Computed values

compound  system  method  remark  result
amorphous InGaZnO₄  Ga atom (bonded to 4 O at 1.84 to 1.90 Å) (the lower in coupling of 2 such), defect-free quenched configuration #3  r2SCAN with semicore states  such values missed their lab check; a learned potential made the glass; the sign means little, as η is near 1  ⁷¹Ga quadrupole coupling C_Q (eQV_zz/h) -6.9 MHz
amorphous Ga₂O₃  Ga atom (bonded to 5 O; 2.97 Å from the defect) at an O vacancy (charge 0; the missing O was bonded to 3 Ga; nearest metals Ga at 1.4 Å, Ga at 1.6 Å, Ga at 2.1 Å, Ga at 3.0 Å and Ga at 3.4 Å)  HSE06 on r2SCAN geometries  such values missed their lab check; a learned potential made the glass  ⁷¹Ga quadrupole coupling C_Q (eQV_zz/h) 15.9 MHz
amorphous 3:2:1 indium-gallium-zinc oxide  Ga atom (bonded to 4 O at 1.81 to 1.88 Å) (the higher in coupling of 2 such), defect-free quenched configuration #2  HSE06 on r2SCAN geometries  such values missed their lab check; a learned potential made the glass  ⁷¹Ga quadrupole coupling C_Q (eQV_zz/h) 29.0 MHz
amorphous Ga-Zn mixed oxide with a molar Ga-to-Zn ratio of 5:1  Ga atom (bonded to 4 O; 3.01 Å from the defect) at an O vacancy holding one H (charge -1; as H on metal; the missing O was bonded to 2 Ga and 2 Zn; nearest metals Ga at 1.4 Å, Ga at 1.7 Å, Ga at 2.1 Å, Ga at 3.0 Å and Ga at 3.6 Å)  LAK on r2SCAN geometries  such values missed their lab check; a learned potential made the glass; metals trap two of the electrons, and in HSE06 such forms are almost never as stable as charge +1  ⁷¹Ga quadrupole coupling C_Q (eQV_zz/h) -11.7 MHz
amorphous In-Ga-Zn oxide (In:Ga:Zn = 2:2:1)  Ga atom (bonded to 6 O; 3.62 Å from the defect) at interstitial H (charge +1; as a hydroxyl; nearest metals In at 2.5 Å, In at 2.7 Å, In at 2.7 Å, In at 2.7 Å and Zn at 2.7 Å)  r2SCAN  such values missed their lab check; a learned potential made the glass; includes a lasting rearrangement of the glass  ⁷¹Ga quadrupole coupling C_Q (eQV_zz/h) -9.2 MHz; electric field gradient asymmetry parameter 0.33
amorphous 1:3:2 indium-gallium-zinc oxide  Ga atom (bonded to 4 O; 3.78 Å from the defect) at interstitial H (charge +1; as a hydroxyl; nearest metals Ga at 2.5 Å, Zn at 2.7 Å, In at 2.8 Å, Ga at 3.4 Å and Ga at 3.4 Å)  HSE06 on r2SCAN geometries  such values missed their lab check; a learned potential made the glass  ⁷¹Ga quadrupole coupling C_Q (eQV_zz/h) -12.0 MHz